Calculated properties

amorphous In-Ga-Zn-O (In:Ga:Zn = 3:1:1), O atom (bonded to 3 In and 1 Zn; 2.71 Å from the defect) at an O vacancy (charge +2; the missing O was bonded to 3 In and 1 Zn; nearest metals In at 2.2 Å, In at 2.4 Å, Zn at 2.7 Å, In at 2.7 Å and Zn at 2.9 Å)
functional: r2SCAN
remark: not checked against measurements; a learned potential made the glass; without the cell's charged background, about 0.2 eV higher per unit of positive charge; with the core hole its sign may differ
initial-state O 1s binding-energy shift (relative to its element's mean in the defect-free film): 1.00 eV
initial-state O 1s binding-energy shift (relative to the same atom without the defect): 0.47 eV

amorphous GaZnO_x (Ga/Zn = 2/1), O atom (bonded to 2 Ga and 1 Zn; 3.48 Å from the defect) at interstitial H (charge -1; as a hydroxyl; nearest metals Zn at 2.2 Å, Zn at 2.5 Å, Ga at 2.5 Å, Ga at 2.7 Å and Ga at 2.7 Å)
functional: r2SCAN
remark: not checked against measurements; a learned potential made the glass; the structure isn't a minimum in HSE06; metals trap two of the electrons; includes a lasting rearrangement of the glass; without the cell's charged background, about 0.2 eV higher per unit of positive charge; with the core hole its sign may differ
initial-state O 1s binding-energy shift (relative to its element's mean in the defect-free film): 0.17 eV
initial-state O 1s binding-energy shift (relative to the same atom without the defect): -0.11 eV